r²SCAN+U shifted to the HSE06 gap gives monoclinic RbTi₄O₈ (space group Cm, monoclinic) a calculated onset–gap separation (E_onset − E_gap) of 0.18 eV, a direct absorption onset at α = 10 μm⁻¹ of 1.29 eV, an α_dir(589 nm) of 8.5 per μm and an ideal solar cell efficiency for a 0.5 μm thick absorber with direct absorption only of 24.8 %. DFT-r2SCAN predicts that tetragonal Au₇GaSn₂Sb₂ (space group I4/mmm, tetragonal) has a Fermi-level density of states of 0.40 per eV per atom.